## VTi2WC4 [No. 12], (010) surface, 4.5 Å thick film
HSE06 hybrid DFT results
work function: 4.3 eV

## MnSe [No. 194], (11-20) surface, 3.8 Å thick film
PBEsol+SOC results
remark: not the ground state
work function: 4.7 eV

## ZnAuPd2, (110) surface slab, ca. 9 Å thick, outermost gold exchanged for magnesium
r2SCAN meta-GGA results
remark: doubtful
work function: 4.2 eV

## ZnCu2Au [No. 119], (100) surface, 9.4 Å thick film
HSE06 hybrid DFT results
work function: 4.4 eV

## TaHfS2Se2 [No. 8], 2D form, 1-layer-thick film
rVV10 results
remark: doubtful
work function: 5.0 eV

## AlPdMgBa [No. 160], (11-20) surface, 11.2 Å thick film
HSE06 hybrid DFT results
work function: 3.0 eV

## Zn3Au2 [No. 164], (11-20) surface, 8.6 Å thick film
GAM results
work function: 4.3 eV

## AgP2VS6, sheet
DFT (PBEsol) results
remark: not the ground state
work function: 5.5 eV

## CuPdV3 [No. 107], (110) surface, 4.2 Å thick film
r2SCAN meta-GGA results
work function: 4.5 eV

## VTi3C2N2 [No. 12], (010) surface, 6.0 Å thick film
r2SCAN meta-GGA results
work function: 3.7 eV

## SrAgCu [P-6m2], (11-20) surface, 11.2 Å film
HSE06 hybrid DFT results
work function: 3.0 eV

## NbW2Mo3 [Cmmm], (010) surface, 14.2 Å film
DFT (PBEsol) results
work function: 4.0 eV

## NbRh3 [Pm-3m], (111) surface, 4.4 Å film
HSE06 hybrid DFT results
work function: 4.8 eV

## VMnKF6 [No. 149], (11-20) surface, 8.2 Å thick film
WC results
work function: 4.4 eV

## MgYPdAg [F-43m], (110) surface, 16.8 Å film
HSE06 hybrid DFT results
work function: 3.3 eV

## WVNbTa [No. 216], (110) surface, 6.7 Å thick film
DFT (PBEsol) results
work function: 4.8 eV